First-principles data

Q: What does r²SCAN give for Co2Pd2Si (Cmmm)?
A: The atomic volume is 13.7 Å³/atom.